Simulation summary

crystal, symmetry, functional, result
tetragonal Zn2CuTa, "P4/mmm, #123", r²SCAN, formation energy -0.08 eV/atom
LiMn3(PO4)3, C2/c, r2SCAN+U, "electrons per atom (filled shells, Mn 3d) 5.0; band centre from the valence band top (filled shells, Mn 3d) -3.41 eV; electrons per atom (filled shells, P 3p) 1.0; band centre from the valence band top (filled shells, P 3p) -6.28 eV; electrons per atom (filled shells, O 2p) 5.1; band centre from the valence band top (filled shells, O 2p) -4.06 eV"
orthorhombic PtKCsP2, "Cmcm, #63", r2SCAN+rVV10, energy above hull 0.0 meV/atom; cohesive energy 3.67 eV/atom; density 5.15 g/cm³; formation energy with spin-orbit coupling -0.669 eV/atom
orthorhombic CoHfSi3, "Cmmm, #65", r²SCAN, interband ε2 (3 eV) 16; interband ε2 (5 eV) 15
trigonal VYKBr6, "P-31c, #163", r2SCAN+U+rVV10, effective density of valence states at 300 K 1.5e+21 per cm³; distance to the next valence band of its spin 0.00 eV; distance to the valence top of the other spin 1.61 eV
C3H6Br2Cu2N6, P21/m, r2SCAN+rVV10 shifted to the HSE06 gap, refractive index at long wavelengths 1.87; electronic permittivity 3.48; refractive index at 589 nm 1.91; birefringence at long wavelengths 0.214; birefringence at 589 nm 0.231; Abbe number 28
orthorhombic NpY2O6, "Immm, #71", r²SCAN, energy above hull 0.0 meV/atom; cohesive energy 6.85 eV/atom; density 7.57 g/cm³; formation energy with spin-orbit coupling -3.580 eV/atom
orthorhombic CoMo5Nb6, "Immm, #71", r²SCAN, plasma frequency 4.48 eV; rms Fermi velocity 4.49 ×10⁵ m/s; resistivity times mean free path 12.3 ×10⁻¹⁶ Ω m²; lowest plasma frequency 3.81 eV; highest plasma frequency 4.99 eV; resistivity times mean free path along best axis 10.2 ×10⁻¹⁶ Ω m²